{"compound": "holmium orthoferrite (HoFeO3)", "method": "B3LYP", "remark": "4f moments left out", "spin magnetic moment μS on the iron atom [μB]": 3.92, "measured": "ordered moment = 4.6 μB (for Fe, 43 K)"}
{"compound": "kieserite-type FeSO4·H2O", "method": "r²SCAN+D4", "spin magnetic moment μS on the iron atom [μB]": 3.41}
{"compound": "tetragonal FeTe", "space_group": "P4/nmm", "method": "AM05", "spin magnetic moment μS on the iron atom [μB]": 1.65, "measured": "ordered moment = 2 μB (for Fe, approximate, slightly off-stoichiometric)"}